With HSE, we obtain for cubic B3Ba4N6Na (Im-3m) a calculated band gap of 3.23 eV.
Calculations on cubic O3SbTl (Fd-3m) with r²SCAN yield a calculated band gap of 0.30 eV.
With HSE, we obtain for orthorhombic CuHf3InIr2Sb2 (Imm2) a calculated band gap of 0.98 eV.
With r²SCAN, we obtain for rhombohedral Ac2B15 (R-3m) a calculated band gap of 0.00 eV.